LiVO3 (R3c, rhombohedral), gap: own, wavelength: 589, thickness: 500
functional: r²SCAN with independent particles and r²SCAN's gap, at 589 nm
n at 589 nm (for ħω < direct Eg): 2.82
double refraction at 589 nm (if that is longer than the direct-gap wavelength): 0.500

Li2CrF5 (C2/m)
functional: r²SCAN+U
mass per unit volume: 3.02 g/cm^3
formation energy with respect to competing phases: 67 meV atom⁻¹

CaTaO3(OH) (Pc, monoclinic)
functional: DFT-r2SCAN
maximum thickness-extensional electromechanical coupling k_t²: 12.6 %
largest d33 over all crystal orientations: 14.2 pC/N
maximum longitudinal piezoelectric constant e33: 1.80 C/m2
highest e31,f of a substrate-clamped film: 1.38 C/m2
maximum longitudinal piezoelectric voltage coefficient: 86.2 mV m/N
(e31,f²/ε)_max: 11.3 GPa

SrPt2B (P6222, hexagonal)
functional: DFT-r2SCAN
smallest eigenvalue of the plasma frequency tensor: 2.21 eV

SnGeF4 (P21, monoclinic), start: r²SCAN
functional: GW (G0W0@r²SCAN)
calculated band-gap energy: 6.18 eV

AgPoI (P4/nmm, tetragonal)
functional: r²SCAN+rVV10
magnetic moment: 0.00 μB per atom

Na5AuSb2 (R-3m, rhombohedral)
functional: r²SCAN+rVV10
magnetic moment: 0.00 μB per atom

In3P2SCl (Pmn21, orthorhombic)
functional: r²SCAN+rVV10
formation energy from the elements: -0.62 eV per atom

Nb3AuZn (P213, cubic)
functional: DFT-PBEsol
mean linear thermal expansion coefficient at room temperature (full QHA, PBEsol): 8.6 ×10⁻⁶ K⁻¹
proportion of the expansion from γ > 0 modes offset by γ < 0 modes at room temperature in PBEsol: 0.0 %

PdAu2 (I4/mmm, tetragonal)
functional: anisotropic Eliashberg theory in PBEsol
Tc (aniso. Eliashberg): 0.0 K

Zr2NCl2 (P-3m1)
functional: DFT-r2SCAN
solar absorption efficiency of a flat surface: 49 %
Q_LSP (−ε′/ε″) at 633 nm: 0.00
reflectance R at λ = 633 nm: 52 %
T_vis (daylight, 10 nm thick film): 62 %

Sc3Rh2Ir (P-3m1, trigonal)
functional: DFT-r2SCAN
cell volume per atom: 16.6 Å³ per atom

Ac4AsSe3 (Pm-3m, cubic)
functional: DFT-PBEsol
cell volume per atom: 30.7 Å³ per atom

L21 Pd2MnSn
functional: DFT-r2SCAN
formation energy from the elements: -0.53 eV per atom

Tb3CuGeO7 (P63, hexagonal)
functional: DFT-HSE06
remark: 4f levels left out
calculated band-gap energy: 3.54 eV

NaInO2 (P63/mmc, hexagonal)
functional: DFT-HSE06
calculated band-gap energy: 3.49 eV
measured: NaInO2 (layered structure): band gap 3.9 eV

Na2SrSbH (P4/mbm, tetragonal)
functional: r²SCAN+rVV10
conduction-band effective mass: 0.43 m_0

ScCuGe (P4/nmm)
functional: DFT-r2SCAN
magnetic moment: 0.00 μB per atom

Zr5HTe4 (I4/m, tetragonal)
functional: optB86b-vdW
cell volume per atom: 22.3 Å³ per atom

SrTl (Pm-3m, cubic)
functional: DFT-r2SCAN
mass per unit volume: 7.22 g/cm^3
formation energy with respect to competing phases: -59 meV atom⁻¹
E_coh per atom: 2.46 eV per atom
electronic density of states at the Fermi level N(EF): 0.52 per eV per atom

Li2SnSe3 (Cc, monoclinic)
functional: r²SCAN+rVV10
calculated band-gap energy: 1.68 eV

Ga3Ge3Mo2Te7 (P312, trigonal)
functional: r²SCAN+rVV10
mass per unit volume: 6.00 g/cm^3
formation energy with respect to competing phases: 20 meV atom⁻¹
E_coh per atom: 3.66 eV per atom

CaLa2GeCl4 (P-3m1, trigonal)
functional: r²SCAN+rVV10 with independent particles and G0W0's gap, at long wavelengths
IPA birefringence Δn(0) in the static limit: 0.647
zero-frequency IPA refractive index n(0): 2.85

BaCN2 (I4/mcm)
functional: DFT-r2SCAN
cell volume per atom: 16.3 Å³ per atom